Simulation summary

According to r2SCAN with HSE06 band edges, the Sn_{P} defect in cubic Ga3AlP4 in P-43m (ordered alloy, at the chemical-potential limit that minimizes the defect formation energy, μ_Sn = 0 eV and μ_P = -1.05 eV referenced to the elements) (remark: an unsure finite-size correction; not checked against measurements) has a formation energy with Fermi level at valence band top (charge +3) of 2.09 eV. According to r2SCAN+rVV10 with HSE06 band edges, Rh on Bi's site in BiSbTe3 in P2/m (an ordered alloy, in the growth that favours it most, with chemical potentials relative to the elements of -1.4 eV for Rh and -0.61 eV for Bi) (remark: an unsure finite-size correction; the defect may not keep this charge in a larger cell; not checked against measurements) has a formation energy with Fermi level at valence band top (charge -1) of 1.74 eV and a formation energy with Fermi level at valence band top (charge -2) of 2.56 eV. According to r2SCAN+rVV10 with HSE06 band edges, the Cr_{i} defect in tetragonal MgZnSe2 in P-4m2 (alloy with ordered site occupancies, growth conditions best suited to forming the defect, μ_Cr − μ_Cr(elemental) = 0 eV) (remark: a lower state may be missing; not checked against measurements) has a formation energy with Fermi level at valence band top (charge +2) of -0.83 eV, a formation energy with Fermi level at valence band top (charge +1) of -0.03 eV, a formation energy with Fermi level at valence band top (charge 0) of 2.83 eV and a formation energy with Fermi level in mid gap of 1.44 eV. According to r2SCAN with HSE06 band edges, Cd on Si's site in Si2CN4 in Aea2 (with chemical potentials relative to the elements of -0.08 eV for Cd and -2.98 eV for Si) (remark: the host itself is unstable; the chemical potentials are unsure; not converged with the cell's size; an unsure finite-size correction; not checked against measurements) has a formation energy with Fermi level at valence band top (charge -4) of 18.16 eV. According to r2SCAN with HSE06 band edges + a hydrogenic model with r2SCAN's band mass, Ga on Mg's site in MgZn7Se8 in F-43m (an ordered alloy, in the growth that favours it most, with chemical potentials relative to the elements of 0 eV for Ga and -1.56 eV for Mg) (remark: not checked against measurements) has a formation energy with Fermi level at valence band top (charge 0) of 1.04 eV. At the r2SCAN+rVV10 with HSE06 band edges level, the Bi_{Te} defect in alpha-arsenic(III) telluride (4i lattice site bonded to 3 As, mean bond length 2.80 Å, best-case growth environment, elemental-referenced chemical potentials of -0.66 eV (Bi) and -0.01 eV (Te)) (remark: the defect may not keep this charge in a larger cell; not checked against measurements) shows a formation energy with Fermi level at valence band top (charge +2) of 1.24 eV. At the r2SCAN with HSE06 band edges + a hydrogenic model with r2SCAN's band mass level, Ge on Ga's site in luzonite Ga3AlAs4 in P-43m (an ordered alloy, in the growth that favours it most, with chemical potentials relative to the elements of -0.05 eV for Ge and -0.83 eV for Ga) (remark: not checked against measurements) shows a formation energy with Fermi level at valence band top (charge 0) of 1.23 eV. According to HSE06 hybrid DFT, Hf on Pb's site in PbZrO3 in Pbam (on the 4g site with 4 O neighbours at a mean 2.50 Å, with the pure elements as reservoirs) (remark: not converged with the cell's size; a hybrid suits this metal reservoir poorly; not checked against measurements) has a formation energy with Fermi level at valence band top (charge -1) of 0.95 eV. According to r2SCAN+rVV10 with HSE06 band edges, the P_{Te} defect in zinc-blende cadmium telluride (at the chemical-potential limit giving the lowest formation energy, Δμ(P) = -0.24 eV, Δμ(Te) = -0.99 eV (elemental references)) (remark: not checked against measurements) has a formation energy with Fermi level at valence band top (charge +1) of 1.47 eV, a formation energy with Fermi level at valence band top (charge -1) of 1.34 eV and a formation energy with Fermi level in mid gap of 0.55 eV. At the r2SCAN with HSE06 band edges level, the Bi_{Si} defect in tetragonal hafnium orthosilicate (HfSiO4) in I41/amd (at the chemical-potential limit giving the lowest formation energy, Δμ(Bi) = -1.72 eV, Δμ(Si) = -7.1 eV (elemental references)) (remark: not converged with the cell's size; not checked against measurements) shows a formation energy with Fermi level at valence band top (charge +1) of 2.33 eV, a formation energy with Fermi level at valence band top (charge -1) of 7.71 eV, a formation energy with Fermi level at valence band top (charge -2) of 14.04 eV, a formation energy with Fermi level at valence band top (charge -3) of 20.37 eV and a formation energy with Fermi level in mid gap of 4.09 eV. At the r2SCAN+rVV10 with HSE06 band edges level, the Ni_{i} defect in α-antimony tritelluride (dopant-favourable growth limit, μ_Ni − μ_Ni(elemental) = -0.5 eV) (remark: an unsure finite-size correction; a lower state may be missing; the defect may not keep this charge in a larger cell; not checked against measurements) shows a formation energy with Fermi level at valence band top (charge +3) of 1.91 eV and a formation energy with Fermi level at valence band top (charge +2) of 1.52 eV. At the r2SCAN with HSE06 band edges level, the P_{i} defect in magnesium aluminum oxide spinel in Fd-3m (dopant-favourable growth limit, μ_P − μ_P(elemental) = 0 eV) (remark: a lower state may be missing; not checked against measurements) shows a formation energy with Fermi level at valence band top (charge +2) of 0.33 eV, a formation energy with Fermi level at valence band top (charge 0) of 8.01 eV and a formation energy with Fermi level at valence band top (charge -1) of 13.22 eV. According to r2SCAN+rVV10 with HSE06 band edges, the Ta_{Bi} defect in α-bismuth(III) telluride (at the chemical-potential limit giving the lowest formation energy, Δμ(Ta) = -0.38 eV, Δμ(Bi) = 0 eV (elemental references)) (remark: not checked against measurements) has a formation energy with Fermi level at valence band top (charge +2) of 0.05 eV, a formation energy with Fermi level at valence band top (charge +1) of 0.64 eV, a formation energy with Fermi level at valence band top (charge 0) of 1.40 eV, a formation energy with Fermi level at valence band top (charge -1) of 2.40 eV and a formation energy with Fermi level in mid gap of 0.89 eV. According to HSE06 hybrid DFT, the Ti_{i} defect in corundum (aluminium oxide) (each chemical potential set to the energy per atom of the pure element) (remark: a lower state may be missing; a hybrid suits this metal reservoir poorly; not checked against measurements) has a formation energy with Fermi level at valence band top (charge -2) of 24.75 eV and a formation energy with Fermi level at valence band top (charge -4) of 40.63 eV. At the r2SCAN+rVV10 with HSE06 band edges level, the Re_{Mg} defect in cubic Mg3CdTe4 in P-43m (ordered alloy, at the chemical-potential limit that minimizes the defect formation energy, μ_Re = 0 eV and μ_Mg = -1.81 eV referenced to the elements) (remark: the defect may not keep this charge in a larger cell; an unsure finite-size correction; not checked against measurements) shows a formation energy with Fermi level at valence band top (charge +4) of 2.72 eV. At the r2SCAN+rVV10 with HSE06 band edges level, vanadium (V, which isn't a vacancy) on Mo's site in 3R-MoS2 in R3m (in the growth that favours it most, with chemical potentials relative to the elements of -3.09 eV for V and -2.86 eV for Mo) (remark: not checked against measurements) shows a formation energy with Fermi level at valence band top (charge -1) of 0.41 eV and a formation energy with Fermi level in mid gap of -0.30 eV. According to r2SCAN with HSE06 band edges, Bi on Al's site in YAl3N4 in Cm (an ordered alloy, on the 2a site with 4 N neighbours at a mean 1.96 Å, in the growth that favours it most, with chemical potentials relative to the elements of 0 eV for Bi and -2.23 eV for Al) (remark: the host itself is unstable; the chemical potentials are unsure; not checked against measurements) has a formation energy with Fermi level at valence band top (charge +2) of 0.48 eV, a formation energy with Fermi level at valence band top (charge +1) of 1.32 eV, a formation energy with Fermi level at valence band top (charge 0) of 2.81 eV, a formation energy with Fermi level at valence band top (charge -1) of 5.61 eV, a formation energy with Fermi level at valence band top (charge -2) of 8.44 eV and a formation energy with Fermi level at valence band top (charge -3) of 12.39 eV. At the r2SCAN with HSE06 band edges level, the Ba_{In} defect in cubic InAl3P4 in P-43m (ordered alloy, at the chemical-potential limit that minimizes the defect formation energy, μ_Ba = -2.41 eV and μ_In = -0.45 eV referenced to the elements) (remark: not converged with the cell's size; not checked against measurements) shows a formation energy with Fermi level at valence band top (charge +1) of 3.15 eV, a formation energy with Fermi level at valence band top (charge 0) of 3.81 eV, a formation energy with Fermi level at valence band top (charge -1) of 4.93 eV and a formation energy with Fermi level in mid gap of 3.73 eV. According to HSE06 hybrid DFT, Ag on Al's site in In3AlAs4 in P-43m (an ordered alloy, with the pure elements as reservoirs) (remark: not converged with the cell's size; not checked against measurements) has a formation energy with Fermi level at valence band top (charge 0) of 3.31 eV. According to r2SCAN with HSE06 band edges, the Ir_{Sc} defect in C-type scandium(III) oxide (at the 8a Wyckoff position, CN = 6 (O), d_avg = 2.12 Å, growth conditions most favourable for incorporation, Δμ(Ir) = 0 eV, Δμ(Sc) = -7.52 eV, zero = pure element) (remark: not checked against measurements) has a formation energy with Fermi level at valence band top (charge -3) of 15.07 eV and a formation energy with Fermi level in mid gap of 0.88 eV. According to HSE06 hybrid DFT, the P_{i} defect in monoclinic ScAl7N8 in Cm (chemically ordered alloy, elemental reservoirs (Δμi = 0 for all species)) (remark: a lower state may be missing; the guest may have taken a host atom's site; not checked against measurements) has a formation energy with Fermi level at valence band top (charge -3) of 19.08 eV. At the HSE06 hybrid DFT level, Pt on Be's site in wurtzite BeO in P63mc (with the pure elements as reservoirs) (remark: a hybrid suits this metal reservoir poorly; not checked against measurements) shows a formation energy with Fermi level at valence band top (charge -2) of 21.16 eV and a formation energy with Fermi level at valence band top (charge -4) of 37.58 eV. At the HSE06 hybrid DFT level, Ir on Mg's site in rutile MgF2 in P42/mnm (with the pure elements as reservoirs) (remark: a hybrid suits this metal reservoir poorly; not checked against measurements) shows a formation energy with Fermi level at valence band top (charge -2) of 25.74 eV and a formation energy with Fermi level at valence band top (charge -3) of 35.13 eV.